With HSE06 hybrid DFT, we obtain for the (110) surface of Cu2S4SiZn in Pmn2_1, orthorhombic (terminated by ZnS over CuS, from the bulk band edges) a conduction band minimum below the vacuum level of 2.96 eV.